Within HSE06+D3(BJ), CIN (Pmmn) is found to have a calculated band gap Eg of 4.89 eV. HfPt2SSe5 (Cm) was studied in OFR2, where its calculated band gap Eg equals 0.69 eV. IrGe (F-43m) was studied in LDA, where its calculated band gap Eg equals 0.00 eV. Experiment gives IrGe (B13, MnP type, Pnma) a band gap of 0 eV (a metal, no gap). Within N12-SX, Pd3Al (I4/mmm) is found to have a calculated band gap Eg of 0.00 eV. CrIr2 (Cmcm) was studied in LDA, where its calculated band gap Eg equals 0.00 eV. Within HSE03, MgLa2 (I4/mmm) (at 6 GPa) is found to have a calculated band gap Eg of 0.00 eV. Within GGA-PBEsol, GdCo2Ge2 (I4/mmm) (on the lattice of NpCo2Ge2) is found to have a calculated band gap Eg of 0.00 eV. Within evGW0@PBEsol, mercurous fluoride (I4/mmm) (under 1.5 GPa pressure) is found to have a calculated band gap Eg of 3.02 eV. BeCd3Se2Te2 (Pmm2) was studied in HSE, where its calculated band gap Eg equals 1.53 eV. Within PBE0, SbB4N5 (I-4) is found to have a calculated band gap Eg of 1.48 eV. Within TM, LaSiO (R-3m) is found to have a calculated band gap Eg of 0.51 eV. Within evGW0@r2SCAN, Cd2SeS (Pmc21) is found to have a calculated band gap Eg of 1.90 eV.